Compound & Space group & System & Theory & Remark & Result \\
\hline
third transition state of the In-O cleavage reaction in the aqueous etching of In$_{2}$O$_{3}$ by H$_{3}$PO$_{4}$ (modeled with the In(OH)$_{2}$(H$_{2}$O)-OIn(OH)$_{2}$(H$_{2}$O) cluster) & - & 3 further explicit waters, etchant at 1 mol/L, a path on which the metal first binds the new group; at this point: In-O forms & ωB97M-V/SMD//B3LYP-D4 & - & In-O Wiberg bond order (bond to the leaving group) 0.36; intrinsic atomic orbital charge on the central In 1.55 e; intrinsic atomic orbital charge on the leaving O -0.90 e; In-O Wiberg bond order (forming bond) 0.14 \\
hydroxylated monoclinic HfO2(-111), with 2.3 terminal OH, 2.3 bridging OH and 2.3 H2O per nm² & - & band of the O-H stretch of hydrogen-bonded OH2 bonded to Hf (3 modes per cell), 1.3 nm² cell & PBEsol & - & mean length of the stretching bonds 1.039 Å \\
hexafluoroacetylacetone (enol) adsorbed on bare α-quartz SiO2(0001), closed by siloxane bridges & - & 0.70 intact molecules per nm² & r2SCAN+rVV10 & - & net Bader charge on the adsorbate -0.01 e; vacuum level shift on adsorption 0.05 eV \\
cubic Y2O3 & Ia-3 & vacancy of Y next to interstitial H, charge -2, on the Y site with 6 O at 2.25 to 2.33 Å & r²SCAN & - & Bader charge of O (one atom 1.6 Å from the defect's centre) -1.45 e; Bader charge of O (one atom 2.2 Å from the defect's centre) -1.42 e; Bader charge of O (one atom 2.8 Å from the defect's centre) -1.43 e; Bader charge of O (mean over 2 atoms 2.9 Å from the defect's centre) -1.42 e; Bader charge of Y (one atom 3.2 Å from the defect's centre) 2.19 e; Bader charge of O (one atom 3.2 Å from the defect's centre) -1.43 e \\
InGaZnO$_{4}$ quenched into the amorphous state at 3 K ps⁻¹ & - & O atom (bonded to 2 In and 1 Ga; to 2 In, 1 Ga and 1 Zn without the defect; 3.00 Å from the defect) at interstitial H (charge -1; as a hydroxyl; nearest metals Ga at 2.6 Å, Ga at 2.6 Å, Zn at 3.1 Å, Zn at 3.1 Å and Zn at 3.2 Å) & LAK on r2SCAN geometries & such values missed their lab check; a learned potential made the glass; metals trap two of the electrons, and in HSE06 such forms are almost never as stable as charge +1; includes a lasting rearrangement of the glass & quadrupole coupling C_Q of ¹⁷O 5.03 MHz \\
gas-phase formation of TiHI3 and AlH2I from TiI4 and AlH3 via ligand exchange & - & - & PBE0-D3(BJ)//ωB97X-D3(BJ) & not checked against measurements & reaction enthalpy at 298 K 22.2 kJ/mol \\
H$_{3}$O⁺-assisted hydrolysis of Si(OH)$_{3}$–N(CH$_{3}$)$_{2}$ (a cluster mimicking SiCN) at the Si–N bond in water & - & associative alternative to the lowest reaction path identified, at 1 M etchant with 3 more explicit waters & ωB97M-V/C-PCM//B3LYP-D4 & this method missed its lab check; ωB97M-V's Si-N barriers are far below those from measured etch rates & Gibbs energy barrier at 25 °C (largest rise from the reactants or any minimum reached first) 45.8 kJ/mol \\
GaAs & F-43m & in compression along [100], other stresses relaxed & r²SCAN & - & transverse strain (along [010], at 12% compressive strain) 4.4 %; transverse strain (along [010], at 14% compressive strain) 5.3 %; transverse strain (along [010], at 16% compressive strain) 6.2 %; transverse strain (along [010], at 18% compressive strain) 7.1 %; transverse strain (along [010], at 20% compressive strain) 8.1 %; transverse strain (along [010], at 22% compressive strain) 9.1 % \\
gas-phase dissociative ionization e⁻ + Mo(NtBu)F2 → MoF2 + NtBu⁺ (rearranged) + 2 e⁻ & - & - & B2GP-PLYP-D3(BJ)//ωB97X-D3(BJ) & not checked against measurements & thermochemical threshold energy at 0 K 11.18 eV \\
the gas-phase dissociative electron attachment e⁻ + FeBr(CO)3 → FeBr(CO)2⁻ + CO & - & - & r2SCAN-D4//ωB97X-D3(BJ) & not checked against measurements; the double hybrid and the other functionals disagree; a ground state's spin is unsure & thermochemical threshold energy at 0 K -1.24 eV \\
oxygen vacancy near the a-HfO$_{2}$/a-InGaZnO$_{4}$ interface & - & 6.3 Å into the amorphous InGaZnO4 from interface 1, total charge +2, reaction: H in the O vacancy + H on a nearby anion → the vacancy + H2 & HSE06 & one path at one site in one model; the H2 is bound to the site; a doubtful saddle; no saddle lies above both ends; not checked against measurements & forward barrier 1.62 eV \\
amorphous Si$_{3}$N$_{4}$ with 4.3 NH$_{2}$ and 4.3 NH per 100 Å² of surface & - & reaction [C11H19O2]* + MoCl5 → Cl* + [C11H19O2]MoCl4 at a full inhibitor layer of 2,2,6,6-tetramethyl-3,5-heptanedione (enol) (bound by Hthd + NH2* → C11H19O2* + NH3; 1.7 per nm²), less one molecule per cell,, simulation cell cross-section 1.16 nm² & r2SCAN+rVV10 & not checked against measurements; a higher saddle may lie on the way; from a constrained structure, not a true saddle; its edge-sharing tetrahedra may be unusually reactive; one patch of a glass that a learned potential made; the adsorbed precursor is ionized, so this holds only at about one per cell; the reference layer relaxed to a lower form; the slab has a lower form & activation barrier (from the adsorbed state) 3.65 eV \\
an isolated pair of neutral Zn and Ba atoms & - & lowest electronic state found, head-on collision, by centre-of-mass energy & scalar-relativistic ωB97M-V & not checked against measurements & distance of closest approach (at 1000 eV) 0.651 Å; distance of closest approach (at 3000 eV) 0.4632 Å \\
gas-phase electron-impact dissociative ionization e + SbCl$_{2}$I → SbClI⁺ + Cl + 2e & - & - & B2GP-PLYP-D3(BJ)//ωB97X-D3(BJ) & not checked against measurements & thermochemical threshold energy at 0 K 11.21 eV \\
Si DB (back bonds: 2 Si, 1 O) + H near the HfO$_{2}$/Si(001) interface & - & 0.5 Å below the upper HfO$_{2}$/Si(001) interface (interface 1), in the Si & r²SCAN & one site in one model; a lower structure may be missing; the same calculation in HSE06 missed its lab check & binding energy (positive if bound) relative to interstitial H 7.9 Å into the Si (Fermi level at the VBM of Si) 2.34 eV; binding energy (positive if bound) relative to interstitial H 7.9 Å into the Si (Fermi level at mid-gap of Si) 2.72 eV; binding energy (positive if bound) relative to interstitial H 7.9 Å into the Si (Fermi level at the CBM of Si) 2.72 eV \\
a-InGaZnO (In:Ga:Zn = 1:3:6) & - & Zn atom (neighbours O at 1.97, 2.08 and 2.09 Å; H at 1.56 Å; nearest metal Ga at 2.97 Å; 1.56 Å from the defect) at interstitial H (charge -1; as H on metal; nearest metals Zn at 1.6 Å, Ga at 2.4 Å, Zn at 2.8 Å, Zn at 2.9 Å and Zn at 3.0 Å) & LAK on r2SCAN geometries & such values missed their lab check; a learned potential made the glass; usually not the lowest form at this charge & quadrupole coupling C_Q of ⁶⁷Zn 28.4 MHz; field-gradient asymmetry η 0.79 \\